Calculated properties

monoclinic Rb2Cr6O13 (C2/m) by PBE+U => formation energy per atom -1.99 eV per atom
monoclinic W2NbCN2 (Cm), Cm chemical order, 67% hetero-pairs by rev-vdW-DF2 (remark: doubtful: it includes the strain energy of another functional's geometry) => formation energy per atom -0.51 eV per atom
SrZrPd4Ga4 (P4mm) by rev-vdW-DF2 (remark: doubtful: it includes the strain energy of another functional's geometry) => formation energy per atom -0.60 eV per atom
monoclinic Ga2Al2N3Sb (Pm) by DFT-LDA (remark: doubtful: it includes the strain energy of another functional's geometry) => formation energy per atom -0.73 eV per atom